First-principles data

GGA-PBEsol predicts that Au1 In1 Ir1 Zr1 (space group F-43m) has a density of states within about 0.2 eV of the Fermi level of 0.625 states/eV per atom, a mean Fermi velocity of 4.722 10⁵ m/s, an elastic constant C11 of 172.0 GPa, an elastic constant C12 of 174.2 GPa and an elastic constant C44 of 55.49 GPa. HSE06 hybrid DFT predicts that C1 Mo2 (space group P-3m1) (-0.75% biaxial strain in the (10-10) plane) has a density of states within about 0.2 eV of the Fermi level of 0.373 states/eV per atom, a mean Fermi velocity of 7.809 10⁵ m/s, an energy relative to the unstrained cell of 2.860 meV/atom and a mean in-plane stress, positive in tension of -5.009 GPa.